PBE0-D3(BJ) run on gaseous Ti(NMe2)3(acac), acac: acetylacetonato finished: molecular dipole moment = 2.55 D, energy of the highest-lying occupied molecular orbital = -5.65 eV, theoretical E_LUMO − E_HOMO = 4.31 eV, zero-point energy (ZPE) = 940.4 kJ/mol, S° at T = 298 K = 677 J/(mol K), calculated harmonic wavenumber of the strongest IR absorption band = 1662 cm-1
ωB97X-D3(BJ) run on gaseous Ru(NH2NH)(dmpd), dmpd: 2,4-dimethylpentadienyl finished: μ = 2.68 D
rev-vdW-DF2 run on gaseous Cr(CO)6, from the crystal with space group Pnma, 4 formula units per primitive cell finished: μ = 0.00 D, minimum harmonic wave number = 55 cm-1, mean Cr-C bond length = 1.897 Å
scalar-relativistic r²SCAN run on isolated neutral Ar–Mo atom pair, lowest electronic state found, positive when Mo carries the partial positive charge finished: electric dipole moment at an internuclear distance of 0.25 Å = 0.27 D, electric dipole moment at an internuclear distance of 0.3 Å = -0.28 D, electric dipole moment at an internuclear distance of 0.35 Å = -1.19 D, electric dipole moment at an internuclear distance of 0.4 Å = -0.04 D, electric dipole moment at an internuclear distance of 0.45 Å = -0.17 D, electric dipole moment at an internuclear distance of 0.5 Å = -0.47 D
rev-vdW-DF2 run on gaseous C3H9B3Cl3N3 (SMILES CN1B(Cl)N(C)B(Cl)N(C)B1Cl), from the crystal with space group P-1, 4 formula units per primitive cell finished: μ = 0.01 D, minimum harmonic wave number = 48 cm-1, mean B-Cl bond length = 1.785 Å, mean B-N bond length = 1.434 Å
ωB97M-V without VV10//ωB97X-D3(BJ) run on gaseous SiH3(SiMe3), name: (trimethylsilyl)silane finished: dipole moment μ = 1.27 D
ωB97M-V without VV10//ωB97X-D3(BJ) run on gaseous CF3OO, name: trifluoromethylperoxyl radical finished: dipole moment μ = 0.73 D
scalar-relativistic r²SCAN run on isolated neutral Ti–Ge atom pair, lowest electronic state found, positive when Ge carries the partial positive charge finished: electric dipole moment at an internuclear distance of 0.25 Å = -1.09 D, electric dipole moment at an internuclear distance of 0.3 Å = -2.08 D, electric dipole moment at an internuclear distance of 0.35 Å = -2.56 D, electric dipole moment at an internuclear distance of 0.4 Å = -3.98 D, electric dipole moment at an internuclear distance of 0.45 Å = -4.14 D, electric dipole moment at an internuclear distance of 0.5 Å = -3.29 D
ωB97M-V without VV10//ωB97X-D3(BJ) run on gaseous InMe2(OH), name: hydroxodimethylindium finished: dipole moment μ = 2.45 D
ωB97X-D3(BJ) run on gaseous RhH(cod), cod: 1,5-cyclooctadiene finished: μ = 2.25 D
PBE0-D3(BJ) run on gaseous [Y(OtBu)3]2 finished: molecular dipole moment = 0.35 D, energy of the highest-lying occupied molecular orbital = -7.00 eV, theoretical E_LUMO − E_HOMO = 6.43 eV, zero-point energy (ZPE) = 1971.5 kJ/mol, S° at T = 298 K = 1120 J/(mol K), calculated harmonic wavenumber of the strongest IR absorption band = 1240 cm-1
scalar-relativistic r²SCAN run on an isolated pair of neutral Na and Zr atoms, lowest electronic state found, positive if the Zr end is positive finished: electric dipole moment at an internuclear distance of 0.5 Å = 4.63 D, electric dipole moment at an internuclear distance of 0.6 Å = 2.24 D, electric dipole moment at an internuclear distance of 0.7 Å = 2.24 D, electric dipole moment at an internuclear distance of 0.8 Å = 2.11 D, electric dipole moment at an internuclear distance of 0.9 Å = 1.65 D, electric dipole moment at an internuclear distance of 1 Å = 1.22 D